We ran GGA-PBEsol on ScTi5W2Zn4 (I4/mmm) and found that its compression modulus is 130 GPa.
We ran HSE06+D3(BJ) on monoclinic BiRhBr<sub>6</sub> (C2) and found that its theoretical electronic band gap is 2.23 eV.
We ran PET-OMat-S (machine-learned potential) on tetragonal Ca<sub>2</sub>ZnPtN (P4/mmm) and found that its compression modulus is 72 GPa.
When rhombohedral CaSc<sub>2</sub>TiO<sub>6</sub> (R-3) is calculated with HSE06 hybrid DFT, the V/N is 13.2 Å³/atom.
When tetragonal IrRhPt<sub>10</sub> (I4/mmm) is calculated with SevenNet-0 (machine-learned potential), the V/N is 15.5 Å³/atom.
When tetragonal HfMoCu (P4/nmm) is calculated with GGA-PBEsol, the V/N is 15.8 Å³/atom.
When CaAgP (P63/mmc) is calculated with optB88-vdW (remark: doubtful: the gap is so narrow that the bands may be crossed or inverted), the theoretical electronic band gap is 0.07 eV.
We ran MS-B86bl on orthorhombic NbW<sub>2</sub>Si<sub>6</sub> (C222) and found that its DOS near E<sub>F</sub> (about ±0.2 eV) is 0.238 states/eV per atom.
We ran GGA-PBEsol on AgCu5 (P4/mmm) (-1.5% uniaxial strain along [110]) (remark: doubtful: the k-mesh, or the interpolation on it, may be too coarse) and found that its strain energy is 0.367 meV per atom and its σ<sub>uniaxial</sub> (tensile > 0) is -0.669 GPa.
When monoclinic YInGe<sub>2</sub>O<sub>7</sub> (C2) is calculated with DFT-LDA (remark: doubtful: it includes the strain energy of another functional's geometry), the mixing energy relative to In<sub>2</sub>Ge<sub>2</sub>O<sub>7</sub> and Y<sub>2</sub>Ge<sub>2</sub>O<sub>7</sub> in the C2/m structure is -6.508 meV per atom.
When orthorhombic RbCa<sub>2</sub>Cl<sub>5</sub> (Immm) (6 GPa) is calculated with r2SCAN meta-GGA, the distance from Rb to its farthest first-shell neighbor is 3.391 Å and the relative change in volume ΔV/V<sub>0</sub> is -14.02 %.
We ran r2SCAN meta-GGA on Zr6Ga2Al (P-62m) and found that its a is 7.569 Å, its lattice constant c is 3.796 Å, its ρ is 6.293 g/cc and its mean NN distance is 2.855 Å.
When hexagonal Ti<sub>4</sub>Ga<sub>3</sub> (P6/mmm) is calculated with SevenNet-0 (machine-learned potential), the second-order elastic constant C<sub>44</sub> is 43.98 GPa, the Poisson's ratio (Voigt–Reuss–Hill average) is 0.333, the aggregate compressional wave velocity V<sub>P</sub> is 5.562 km/s, the transverse elastic wave velocity in the polycrystal is 2.782 km/s and the elastic Debye temperature θ<sub>D</sub> is 365.2 K.
When rhombohedral SrPbSSe (R3m) is calculated with GGA-PBEsol, the average electron effective mass is 0.22 m₀.
When rhombohedral AlB<sub>3</sub>Sb<sub>4</sub> (R3m) is calculated with r2SCAN meta-GGA, the V/N is 20.7 Å³/atom.
We ran r2SCAN meta-GGA on Z-phase TaCrN (P4/nmm) (-0.75% biaxial strain parallel to (001)) and found that its ε<sub>zz</sub> (z normal to the (001) plane) is 0.413 %.